DFT results

2H-AlN, Ca hopping between interstitial positions, path: the lowest for long-range travel within one plane, charge +2 | r2SCAN (remark: a rival form or path lies close; not checked against measurements) | diffusion barrier at -1.5% volume change under isotropic (hydrostatic) strain: 0.710 eV | diffusion barrier at +1.5% volume change under isotropic (hydrostatic) strain: 0.748 eV | activation energy for migration under -2% biaxial strain in the (001) plane: 0.397 eV | activation energy for migration under +2% biaxial strain in the (001) plane: 1.086 eV | E$_{m}$ under [100] uniaxial stress at -1% strain (most favourable orientation): 0.669 eV | E$_{m}$ under [100] uniaxial stress at +1% strain (most favourable orientation): 0.800 eV
amorphous InGaZnO_x (In/Ga/Zn molar ratio 2/1/1), In atom (bonded to 5 O; to 6 O without the defect; 3.95 Å from the defect) at interstitial H (charge -1; as a hydroxyl; nearest metals Ga at 2.4 Å, In at 2.5 Å, In at 2.6 Å, Zn at 2.7 Å and In at 3.0 Å) | r2SCAN (remark: such values missed their lab check, which had only other elements; a learned potential made the glass; it may ionize in a larger cell; metals trap two of the electrons, and in HSE06 such forms are almost never as stable as charge +1) | ¹¹⁵In nuclear quadrupole coupling constant (C_Q): -146 MHz | quadrupolar asymmetry parameter η$_{Q}$: 0.23
isolated Mo atom on defective free-standing ML InSe (one V_Se, upper face), at the site with the largest binding energy | r²SCAN+rVV10 | height above the mid-plane of the sheet: 0.01 Å | Bader effective charge of Mo, positive for electron loss: 0.14 e | Hirshfeld atomic spin moment, Mo: 1.60 μB | total magnetization: 2 μB | d$_{min}$(Mo–In): 2.68 Å | d$_{min}$(Mo–Se): 2.82 Å
cleavage of the Si–N bond of the silicon nitride cluster model Si(NHSiH$_{3}$)$_{2}$F-NHSiH$_{3}$ by NH$_{3}$ in aqueous solution, associative pathway, 3 additional explicit waters, etchant concentration 1 mol/L | ωB97M-V/SMD//B3LYP-D4 (remark: this method missed its lab check) | G$_{rel}$ of the reactant complex (RC) at 25 °C, with the infinitely separated reactants set to zero: 27.8 kJ mol⁻¹ | relative Gibbs energy of TS1 (Si-O bond forming and H transfer, 25 °C, separated reactants taken as zero): 59.5 kJ mol⁻¹ | relative Gibbs energy of intermediate 1 (adduct, 25 °C, separated reactants = 0): 24.1 kJ mol⁻¹ | ΔG‡(TS2, H transfer) measured from the separated reactants at 25 °C: 43.1 kJ mol⁻¹ | relative Gibbs energy of the adduct INT2 (25 °C, separated reactants as zero): 15.4 kJ mol⁻¹ | Gibbs free energy of TS3 (Si-N bond formation) relative to the separated reactants at 25 °C: 74.6 kJ mol⁻¹
gaseous AsCl2(NEt2), name: dichloro(diethylamino)arsine | ωB97M-V//ωB97X-D3(BJ) (remark: the ion is at best metastable) | ΔE$_{relax}$ (cation, neutral geometry → cation geometry): -0.62 eV
yttrium osmium boride (YOsB$_{2}$) (space group Pnma), DFT-r2SCAN optimised structure, b$_{0}$ < a$_{0}$ < c$_{0}$ | r²SCAN + Boltzmann transport with a constant mean free path (remark: this method missed its lab check; the bands' parts of the mean Hall coefficient nearly cancel, so unequal scattering could change even its sign) | apparent Hall density at T = 295 K based on the magnitude of the average R$_{H}$: 4.34 ×10²² cm⁻³ | Hall mobility per nm of mean free path at 295 K: 0.443 cm² V⁻¹ s⁻¹
reaction in which H$_{2}$O$_{2}$ oxidizes the Si-Si bond of the silicon model cluster SiF$_{3}$-Si(SiH$_{3}$)$_{3}$ in water, stepwise oxidative pathway, 1 M etchant, 3 added explicit waters | ωB97M-V/SMD//B3LYP-D4 (remark: this method missed its lab check) | G$_{rel}$ of the reactant complex (RC) at 25 °C, with the infinitely separated reactants set to zero: 27.8 kJ mol⁻¹ | relative Gibbs energy of TS1 (Si-O bond forming and H transfer, 25 °C, separated reactants taken as zero): 33.5 kJ mol⁻¹ | ΔG(INT) vs. separated reactants (adduct, 25 °C): 27.0 kJ mol⁻¹ | Gibbs free energy change from the separate reactants to transition state 2 (Si–O bond formation, Si–Si and O–O bond rupture, H transfer) at 25 °C: 55.9 kJ mol⁻¹ | Gibbs energy ΔG of the post-reactive complex relative to the reactants at infinite separation (25 °C): -490.7 kJ mol⁻¹
elementary step CH$_{3}$N(CH$_{2}$)CH$_{2}$CH$_{2}$N(CH$_{3}$)CH$_{3}$* → CH$_{3}$N(CH)CH$_{2}$CH$_{2}$N(CH$_{3}$)CH$_{3}$* + H* at the Al/Co-terminated (110) surface of CoAl | r²SCAN+rVV10//rev-vdW-DF2 (remark: the same calculation in rev-vdW-DF2 missed its lab check; the slab's lower magnetic state isn't used) | activation energy from the adsorbed reactant: 0.27 eV
CF2 adsorbed on amorphous SiO2 with 4.1 OH per nm², coverage 0.69 per nm², intact | RPA@PBEsol//r²SCAN+rVV10 (remark: not checked against measurements; one small patch, and a learned potential made the glass; the surface is metastable, as it has a lower form; at best metastable, as a reacted form is lower in r2SCAN+rVV10) | adsorption energy (negative if bound): -0.34 eV
reaction SiCl* → Cl* + Si* on Si/Ti-terminated Ti5Si3(0001) | optB88-vdW//rev-vdW-DF2 (remark: not checked against measurements; the program warned about an electronic state) | reaction energy with each species adsorbed separately: -1.46 eV
pristine (-111) facet of m-HfO$_{2}$, C atom (bonded to 2 H, C and Ga, and to Hf of the surface) of intact adsorbed GaEt3, adsorption density 0.76 nm⁻² | HSE06 ΔSCF on r²SCAN+rVV10 geometries (remark: its lab check passed, but had no case like this) | C 1s core-electron binding energy (CEBE) from the adsorbate-free substrate's vacuum level on a scale anchored to one measured line: 288.78 eV
fcc Rh, diffusion of the Al$_\text{Rh}$-v$_\text{Rh}$ complex, path: the lowest for long-range travel | r2SCAN (remark: a rival form or path lies close; the same calculation in PBEsol missed its lab check) | pressure derivative of the migration barrier, dE_m/dP: 2.1 Å^3 | dE_m/dε for in-plane biaxial strain, (111) plane (ε > 0 in tension, min. over orientations): -78 meV/% | dE_m/dε for in-plane biaxial strain, (111) plane (ε > 0 in tension, max. over orientations): -31 meV/% | minimum strain derivative of the migration barrier over orientations, uniaxial stress along [100] (tensile strain positive): -101 meV/% | max. dE_m/dε over orientations (uniaxial stress ∥ [100], tensile ε > 0): 29 meV/%
h-BN-like ZnO with 41.7% Be substitution on the cation sublattice, layers constrained to be planar, 0 GPa, Zn$_{28}$Be$_{20}$O$_{48}$ quasirandom supercell, single configuration | HSE06 on r²SCAN+rVV10 geometries (remark: not checked against measurements) | E − E$_{wz}$: 209.7 meV per formula unit
wurtzite GaN (space group P63mc), P on N's site next to interstitial N, charge +1, atom: P with 2 N at 1.74 to 1.78 Å and 4 Ga at 2.11 to 2.67 Å, part of the defect | HSE06 ΔSCF on r²SCAN geometries (remark: such values missed their lab check, which had only other elements) | P 2p BE shift referenced to the phosphorus-on-gallium defect with charge +2: -4.05 eV
P/MoSi$_{2}$(10-11) (atomic adlayer, Si-terminated hexagonal-phase substrate), slab cell with a surface area of 1.07 nm² | optB88-vdW//rev-vdW-DF2 (remark: not checked against measurements; at best metastable in rev-vdW-DF2) | E$_{form}$ per adsorbate (mean, 16.9 nm⁻², reference states PH$_{3}$(g), H$_{2}$(g)): -0.21 eV
wurtzite AlN with In on 25% of the cation sites, with the dopants filling whole columns along c, stress-free, Al36In12N48 cell, single domain | LDA (remark: not checked against measurements) | piezoelectric stress coefficient e$_{33}$: 1.44 C m⁻² | piezoelectric stress coefficient e$_{31}$: -0.63 C m⁻² | piezoelectric stress coefficient e$_{15}$: -0.40 C m⁻² | effective thin-film piezoelectric coefficient e$_{31}$,f: -1.09 C m⁻²
AlEt3 adsorbed on a free monolayer of MoS2, adsorbed as the whole molecule, 0.72 per square nanometre | r²SCAN+rVV10 (remark: not checked against measurements; counts from the monomer, though the vapour can be largely dimers) | adsorption energy (negative if bound): -0.75 eV
aqueous conversion of [ZrF3(H2O)5]⁺ (distorted square antiprismatic, singlet) to [ZrF3(H2O)4]⁺ (capped trigonal prismatic, singlet), reaction balanced with liquid water | LC-ωPBE-D3(BJ)/SMD//B3LYP-D4 with no outer waters (remark: not checked against measurements) | standard Gibbs free energy change at 25 °C: -14.9 kJ mol⁻¹
SiH* → H* + Si* on Co(0001) | harmonic transition-state theory on rev-vdW-DF2 (remark: this method missed its lab check on barriers; the saddle is mainly another motion than the bond's breaking) | log10 of the rate constant of the forward reaction in s⁻¹ at 200 °C: 7.9 | log10 of the rate constant of the forward reaction in s⁻¹ at 300 °C: 8.8 | log10 of the rate constant of the forward reaction in s⁻¹ at 400 °C: 9.5 | 300 °C reverse rate constant per site at unit coverages, log10(k/s⁻¹): 7.5
a-In-Ga-O (cation ratio In:Ga = 1:2), O atom (bonded to 2 In and 1 Ga; to 2 In and 2 Ga without the defect; 2.21 Å from the defect) at an O vacancy (charge +2; the missing O was bonded to 1 In and 2 Ga; nearest metals Ga at 1.8 Å, Ga at 2.2 Å, In at 2.7 Å, Ga at 3.5 Å and Ga at 3.5 Å) | LAK on r²SCAN geometries (remark: such values missed their lab check; a learned potential made the glass; includes a lasting rearrangement of the glass) | oxygen-17 quadrupolar coupling C_Q: -4.22 MHz
the gas-phase reaction BH2(NEt2) → BH + HNEt2 | PBE0-D3(BJ) | magnitude of the imaginary vibrational frequency at the first-order saddle point: 1364 1/cm | B-H distance of the breaking bond at the TS: 1.467 Å | B-N distance of the breaking bond at the TS: 1.515 Å | interatomic distance between nitrogen and hydrogen in the transition state, for the bond that forms: 1.174 Å
gas-phase dissociative electron attachment e⁻ + HfCl(NMe2)3 → HfCl(NMe2)2⁻ + NMe2 | B2GP-PLYP-D3(BJ)//ωB97X-D3(BJ) (remark: not checked against measurements) | 0 K thermochemical limit for the reaction: 3.82 eV
gaseous GaCl2⁻, singlet, anion of: gallium dichloride | ωB97X-D3(BJ) | Hirshfeld charge q(Ga): -0.05 e | charge on each chlorine atom by Hirshfeld partitioning: -0.47 e
sinoite (Si$_{2}$N$_{2}$O), missing O atom complexed with a N antisite on the O site, charge -1, atom: O with 2 Si at 1.62 to 1.63 Å, 3.6 Å from the defect | r2SCAN | O Bader charge q (ground state): -1.64 e | change in O Bader charge relative to the perfect crystal: 0.00 e